{"compound": "Cu(100), with half a layer of Cl in fourfold hollows (c(2×2))", "system": "reaction Cl* + MoO2Cl2 → MoO2Cl3* (bound by one of its O in the place of that Cl), 1.01 nm² cell, gas at 10 Pa", "method": "transition-state theory on optB88-vdW//r2SCAN+rVV10", "remark": "r2SCAN+rVV10 missed its lab check on sticking probabilities; a higher saddle may lie on the way; the saddle may be that of another motion; with estimated vibrations", "log10 k_fwd (k_fwd in s⁻¹, adsorbed reactant) at 250 °C": 3.7}
{"compound": "hydroxylated (0001) surface of wurtzite ZnO with 5.6 bridging OH groups per nm²", "system": "reaction Ru(tmm)(CO)3 → RuC7H6O3* (in which the surface's O-H bond parts; Ru(tmm)(CO)3 = tricarbonyl(trimethylenemethane)ruthenium) at a full inhibitor layer of (dimethylamino)trimethylsilane (bound by SiMe3(NMe2) + H* → SiC3H9* + C2H7N; 2.8 per nm²), less one molecule per cell,, in-plane cell area 1.44 nm²", "method": "ωB97M-V//r2SCAN+rVV10", "remark": "not checked against measurements; other bonds change too; the polar slab has an unscreened field", "E(adsorbed products) − E(separated reactants) [eV]": -1.04}
{"compound": "clean (100)-oriented TiN surface", "system": "reaction [C3H7O]* + MoO2Cl2 → Cl* + [C3H7O]MoO2Cl at a full inhibitor layer of isopropanol (bound by iPrOH → C3H7O* + ½ H2; 5.0 per nm²), 1.78 nm² supercell, gas pressure 10 Pa", "method": "transition-state theory on optB88-vdW//r2SCAN+rVV10", "remark": "not checked against measurements; from a constrained structure, not a true saddle; the products lie above the transition state; the top may be a constrained point on the way into the layer; with estimated vibrations", "log10 of the reactive uptake coefficient at 400 °C": -9.3}
{"compound": "amorphous TiO2 surface with 4.1 OH groups per nm² after tetrakis(dimethylamido)molybdenum reacts with O-H* to form O-Mo(NMe2)3* and release dimethylamine", "system": "reaction Mo(NMe2)3* + H2 → MoH(NMe2)2* + HNMe2, in-plane cell area 1.46 nm²", "method": "rev-vdW-DF2//r2SCAN+rVV10", "remark": "not checked against measurements; a lower path may exist; one patch of a glass that a learned potential made; the precursor's own reaction is doubtful", "activation energy from the adsorbed state [eV]": 0.80, "transition-state energy referenced to the reactants at infinite separation [eV]": 0.74}
{"compound": "native-oxide model for ruthenium consisting of a disordered RuO2 layer on Ru(0001) with 3.8 OH per square nanometre", "system": "reaction C4H9S* + H2O → BuSH + OH* at a full inhibitor layer of butanethiol (bound by BuSH + OH* → C4H9S* + H2O; 3.8 per nm²), 1.57 nm² supercell, gas pressure 10 Pa", "method": "transition-state theory on r2SCAN+rVV10", "remark": "this method missed its lab check on layers' densities and losses; a higher saddle may lie on the way; a structure isn't fully relaxed; its electronic state is in doubt; one patch of a glass that a learned potential made; the loss may only thin the layer", "log10 of the site-normalised net rate (s⁻¹) at 150 °C, parallel reactions not considered": -11.9, "log10 of the site-normalised net rate (s⁻¹) at 250 °C, parallel reactions not considered": -8.5, "log10 of the site-normalised net rate (s⁻¹) at 350 °C, parallel reactions not considered": -6.6, "log10 of the site-normalised net rate (s⁻¹) at 450 °C, parallel reactions not considered": -5.4}
{"compound": "amorphous SiO2 surface bearing 4.1 OH groups per nm²", "system": "reaction O-H* + Cu(dmap)2 → O-Cu(dmap)* + Hdmap (Cu(dmap)2 = bis(1-dimethylamino-2-propoxo)copper) at a full inhibitor layer of (dimethylamino)trimethylsilane (bound by SiMe3(NMe2) + H* → SiC3H9* + C2H7N; 2.8 per nm²), less one molecule per cell,, in-plane cell area 1.45 nm²", "method": "rev-vdW-DF2//r2SCAN+rVV10", "remark": "not checked against measurements; an unconfirmed saddle; one patch of a glass that a learned potential made; the slab has a lower form", "transition-state energy referenced to the reactants at infinite separation [eV]": 0.08, "activation energy from the adsorbed state [eV]": 1.05}
{"compound": "clean (110) surface of tungsten", "system": "HfCl4 adsorbed on a full inhibitor layer of pinacolborane (bound by HBpin → BC6H12O2* + ½ H2; 2.7 per nm²), less one molecule per cell,, in-plane cell area 1.48 nm²", "method": "r2SCAN+rVV10", "remark": "the inhibitors move aside, over an unknown barrier", "shortest adsorbate–surface Cl–W distance (Cl of the adsorbate, W of the surface) [angstrom]": 2.49, "shortest adsorbate–surface Hf–W distance (Hf of the adsorbate, W of the surface) [angstrom]": 2.68, "vertical distance of the precursor's Hf above the undisturbed layer's highest heavy atom [angstrom]": -3.0, "total Bader charge of the adsorbed molecule [e]": -0.79}
{"compound": "pristine C54-TiSi2(001)", "system": "H2O adsorbed on a full inhibitor layer of butanal (bound by butanal → C4H7O* + H*; 3.8 per nm²), in-plane cell area 1.57 nm²", "method": "r2SCAN+rVV10", "remark": "the slab has a lower form", "shortest adsorbate–surface H–O distance (H of the adsorbate, O of the surface) [angstrom]": 1.87, "total Bader charge of the adsorbed molecule [e]": -0.03}
{"compound": "clean (10-10) surface of ruthenium", "system": "MoCl5 adsorbed on a full inhibitor layer of (dimethylamino)trimethylsilane (bound by SiMe3(NMe2) → SiC5H14N* + ½ H2; 2.2 per nm²), in-plane cell area 0.92 nm²", "method": "optB88-vdW//r2SCAN+rVV10", "remark": "not checked against measurements; its electronic state is in doubt; r2SCAN+rVV10's magnetism here may be an artefact", "molecular adsorption energy, E(surface + molecule) − E(surface) − E(molecule) [eV]": -5.04}
{"compound": "amorphous HfO2 surface bearing 6.7 OH groups per nm²", "system": "reaction C2F3O2* + H2O → CF3COOH + OH* at a full inhibitor layer of CF3COOH (bound by CF3COOH + OH* → C2O2F3* + H2O; 4.2 per nm²), 1.19 nm² supercell, gas pressure 10 Pa", "method": "transition-state theory on r2SCAN+rVV10", "remark": "this method missed its lab check on layers' densities and losses; a higher saddle may lie on the way; an upper limit; one patch of a glass that a learned potential made; the loss may only thin the layer", "log10 of the site-normalised net rate (s⁻¹) at 150 °C, parallel reactions not considered": -9.4, "log10 of the site-normalised net rate (s⁻¹) at 250 °C, parallel reactions not considered": -4.8, "log10 of the site-normalised net rate (s⁻¹) at 350 °C, parallel reactions not considered": -3.0, "log10 of the site-normalised net rate (s⁻¹) at 450 °C, parallel reactions not considered": -2.2}
{"compound": "a-MoO3 surface (4.1 OH nm⁻²) representing the native oxide of molybdenum", "system": "reaction O-H* + MoO2Cl2 → O-MoO2Cl* + HCl at a full inhibitor layer of pyridine (bound by pyridine → C5H4N* + H*; 2.0 per nm²), less one molecule per cell,, 1.46 nm² supercell, gas pressure 10 Pa", "method": "transition-state theory on r2SCAN+rVV10", "remark": "not checked against measurements; a lower path may exist; a structure isn't fully relaxed; from a constrained structure, not a true saddle; its electronic state is in doubt; one patch of a glass that a learned potential made; the constraint may raise the top; with estimated vibrations", "log10 of the site-normalised net rate (s⁻¹) at 250 °C, parallel reactions not considered": -0.5, "log10 of the site-normalised net rate (s⁻¹) at 400 °C, parallel reactions not considered": -0.6, "log10 of the site-normalised net rate (s⁻¹) at 550 °C, parallel reactions not considered": -0.7}
{"compound": "silicon (100)-(2×1) surface in which every dimer carries one OH group and one hydrogen atom (OH always on the same side of the row)", "system": "tricarbonyl(trimethylenemethane)ruthenium adsorbed, in-plane cell area 1.18 nm²", "method": "r2SCAN+rVV10", "remark": "not checked against measurements", "molecular adsorption energy, E(surface + molecule) − E(surface) − E(molecule) [eV]": -0.56}
{"compound": "amorphous Al2O3 surface with an OH density of 7.2 nm⁻² and chemisorbed O-Ru(EtCp)* formed when Ru(EtCp)(dmpd) reacts at O-H* and releases Hdmpd", "system": "H2 adsorbed, in-plane cell area 1.11 nm²", "method": "r2SCAN+rVV10", "remark": "a bond of the adsorbed molecule is much longer than in the gas; one patch of a glass that a learned potential made; the slab has a lower form", "shortest adsorbate–surface H–Ru distance (H of the adsorbate, Ru of the surface) [angstrom]": 1.68, "(d_ads − d_gas)/d_gas for the molecule's most stretched H-H bond [%]": 21, "total Bader charge of the adsorbed molecule [e]": -0.05}
{"compound": "wurtzite CoO(0001) with 5.7 bridging OH per nm² (a model of cobalt's native oxide)", "system": "reaction O-[C3H9Si]* + Hf(NMe2)4 → O-Hf(NMe2)3* + [C3H9Si]NMe2 (Hf(NMe2)4 = tetrakis(dimethylamido)hafnium) at a full inhibitor layer of (dimethylamino)trimethylsilane (bound by SiMe3(NMe2) + H* → SiC3H9* + C2H7N; 2.8 per nm²), less one molecule per cell,, 1.40 nm² cell, gas at 10 Pa", "method": "transition-state theory on r2SCAN+rVV10", "remark": "not checked against measurements; with estimated vibrations", "log10 of the site-normalised net rate (s⁻¹) at 150 °C, parallel reactions not considered": -10.0, "log10 of the site-normalised net rate (s⁻¹) at 250 °C, parallel reactions not considered": -9.5, "log10 of the site-normalised net rate (s⁻¹) at 350 °C, parallel reactions not considered": -9.1}
{"compound": "β-Si3N4(0001) with a mixed termination of Si-H at 6.0 nm⁻² and NH at 6.0 nm⁻²", "system": "reaction Si-H* + Ru(tmm)(CO)3 → Si-Ru(CO)3(tmm·H)* (Ru(tmm)(CO)3 = tricarbonyl(trimethylenemethane)ruthenium), 1.50 nm² supercell, gas pressure 10 Pa", "method": "transition-state theory on r2SCAN+rVV10", "remark": "this method missed its lab check on sticking probabilities; from a constrained structure, not a true saddle; the product can fall back, so it assumes a further step that takes 1 s; with estimated vibrations", "log10 of the site-normalised net rate (s⁻¹) at 150 °C, parallel reactions not considered": -20.1, "log10 of the site-normalised net rate (s⁻¹) at 250 °C, parallel reactions not considered": -18.0, "log10 of the site-normalised net rate (s⁻¹) at 350 °C, parallel reactions not considered": -17.4, "log10 of the site-normalised net rate (s⁻¹) at 450 °C, parallel reactions not considered": -17.0}
{"compound": "amorphous InGaZnO4 surface bearing 6.9 OH groups per nm²", "system": "reaction O-H* + MoF6 → O-MoF5* + HF (with that O pulled off the surface in the product's settled form), in-plane cell area 1.16 nm²", "method": "optB88-vdW//r2SCAN+rVV10", "remark": "not checked against measurements; one patch of a glass that a learned potential made; other bonds change too; the slab has a lower form", "E(adsorbed products) − E(separated reactants) [eV]": -1.53, "reaction energy from the separated reactants to the separated products [eV]": -0.59, "byproduct desorption energy, E_des [eV]": 0.93}